DFT results

oxygen vacancy with an added hydrogen atom near the interface of monoclinic HfO$_2$(001) deposited on amorphous SiO$_2$, 0.7 Å from interface 1, on the monoclinic HfO$_2$ side / TASK (remark: one site in one model; a metastable level in HSE06; the passivant doesn't stay bonded at the defect; a nearby site is lower; a lower state of another sort isn't counted; its depth differs with its charge; the same calculation in HSE06 missed its lab check) / defect level (+2/+1) measured from the valence band edge of monoclinic HfO$_2$: 0.40 eV